With r2SCAN with spin–orbit coupling, we obtain for C15 W<sub>2</sub>Zr (relaxed using the r2SCAN functional) a ballistic conductance per area (across the (001) plane) of 0.475 ×10¹⁵ S/m², a ballistic conductance per area (across the (110) plane) of 0.486 ×10¹⁵ S/m² and a ballistic conductance per area (across the (111) plane) of 0.485 ×10¹⁵ S/m².